Computed values

## C8H18F6O6P2S2 (R-3m)
r²SCAN+rVV10 results
in-plane (ab) electron effective mass: 5.8 m_e
electron m* (∥ c): 3.0 m_e

## WO(PO4) (Fddd)
r²SCAN+U results
electron effective mass along [010]: 0.75 m_e
electron m* (∥ a): 1.6 m_e
electron m* (∥ c): 22 m_e

## LaYSb2O8 (I-4)
r²SCAN results
in-plane (ab) electron effective mass: 0.46 m_e
electron m* (∥ c): 0.50 m_e

## Ca2AgBiS4 (Fmm2)
r²SCAN results
electron m* (∥ c): 0.15 m_e
electron m* (∥ a): 0.21 m_e
electron effective mass along [010]: 3.1 m_e